compound & system & method & remark & result \\
\hline
Mg grain-boundary diffusion in fcc Al along the Σ5 (210)[001] symmetric tilt boundary & - & RPBE & the same calculation in r2SCAN missed its lab check & relative energy of substitutional Mg, referenced to the most stable Mg state there 0.00 eV; energy of the Mg_Al–V_Al pair relative to the most stable Mg state there 0.16 eV; relative energy of the Mg interstitial or interstitialcy, referenced to the most stable Mg state there 0.16 eV \\
Mg diffusion along the coincidence interface of Cu(111) with two sheets of graphene & matched at 12:13 surface cells, rotated by 16.1°, graphene strained by -1.5% and -1.5% & rev-vdW-DF2 & the same calculation in r2SCAN missed its lab check; an idealized interface & relative energy of substitutional Mg, referenced to the most stable Mg state there 0.00 eV; energy of the Mg_Cu–V_Cu pair relative to the most stable Mg state there 0.72 eV; relative energy of the Mg interstitial or interstitialcy, referenced to the most stable Mg state there 0.75 eV \\
grain boundary diffusion of Mg along the Σ7 (321)[-111] symmetric tilt boundary in fcc Rh & - & PBEsol & the same calculation in r2SCAN missed its lab check & relative energy of substitutional Mg, referenced to the most stable Mg state there 0.00 eV; energy of the Mg_Rh–V_Rh pair relative to the most stable Mg state there 0.54 eV; relative energy of the Mg interstitial or interstitialcy, referenced to the most stable Mg state there 1.61 eV \\